{"compound": "rhombohedral Sb2Te3", "space_group": "R-3m", "system": "Mn on Sb's site", "method": "r2SCAN+rVV10", "Q_Bader(Mn), q = -1 [e]": 0.98}
{"compound": "(10-14) facet of MnCl2", "system": "top Mn atom (originally bonded to 5 Cl) carrying 1 OH (the surface has 1 Cl fewer), periodic surface cell, 1.58 nm² in area", "method": "r2SCAN+rVV10", "atomic charge of Mn from Bader analysis [e]": 1.44, "summed ligand Bader charge [e]": -0.73, "outward movement of the Mn atom [Å]": -0.23, "shortest manganese–surface bond length [Å]": 2.42, "remaining back-bond count of the Mn atom to the surface": 4}
{"compound": "rutile GeO2", "system": "substitutional Mn on the Ge site", "method": "r2SCAN", "remark": "this charge state isn't settled", "Q_Bader(Mn), q = -1 [e]": 1.89}